the gas-phase reaction SbH2 → SbH + H
functional: PBE0-D3(BJ)
interatomic distance from antimony to the hydrogen atom of the leaving ligand in the reactant: 1.712 angstrom
Σ(Wiberg-Mayer bond orders) to the leaving ligand: 0.99
k<sub>rel</sub> (relaxed force constant) of the bond undergoing dissociation: 225 N/m
QTAIM charge of the leaving ligand in the reactant: -0.33 e
vertical bond dissociation energy, electronic energy only: 268 kJ/mol